DFT results

| formula | system | functional | remark | result |
|---|---|---|---|---|
| amorphous SiO<sub>2</sub> with 4.1 Si-CH<sub>3</sub> groups/nm² | C atom (in a molecule with no bond to the surface; bonded to 3 H and C; one of 3 alike) of intact adsorbed GaEt3, coverage 0.69 per nm² | r2SCAN+rVV10 | one small patch, and a learned potential made the glass | shortest C–H bond length 1.09 Å; largest bond length d(C–H) 1.10 Å; internuclear distance of the carbon-carbon bond 1.53 Å; vertical offset Δz from the highest non-H atom of the pre-adsorption surface 1.4 Å |
| bare (0001)-oriented ruthenium surface | C atom (in C6H18N3Ti; bonded to 3 H and N; C-N 1.44 Å) of the adsorbed product of the step Ti(NMe2)4 → Ti(NMe2)3* + NMe2*, coverage 0.99 per nm² | r2SCAN+rVV10 | the product may have lower forms | shortest C–H bond length 1.09 Å; largest bond length d(C–H) 1.10 Å; vertical offset Δz from the highest non-H atom of the pre-adsorption surface 3.8 Å |
| bare (110)-oriented molybdenum surface | C atom (in CH3; bonded to 3 H, and to 3 Mo of the surface) of the adsorbed product of the step NMe2* → NMe* + CH3* (earlier: NMe2 is adsorbed alone), coverage 0.89 per nm² | r2SCAN+rVV10 | the product may have lower forms | shortest C–H bond length 1.11 Å; largest bond length d(C–H) 1.12 Å; shortest C–Mo bond length to the surface 2.30 Å; maximum C–Mo bond distance to the substrate 2.41 Å; vertical offset Δz from the highest non-H atom of the pre-adsorption surface 1.7 Å |
| hydroxylated monoclinic HfO2(-111), with 2.3 terminal OH and 2.3 bridging OH per nm² | C atom (in C6H15HfN2; bonded to 3 H and N; one of 2 alike) of the adsorbed product of the step O-Hf(NEtMe)3* → O-Hf(NEtMe)(NMeCHMe)* + HNEtMe (earlier: Hf(NEtMe)4 binds at O-H and loses NEtMe as HNEtMe), coverage 0.76 per nm² | r2SCAN+rVV10 | the product may have lower forms | shortest C–H bond length 1.09 Å; largest bond length d(C–H) 1.10 Å; bond distance R(C–N) 1.47 Å; vertical offset Δz from the highest non-H atom of the pre-adsorption surface 1.7 Å |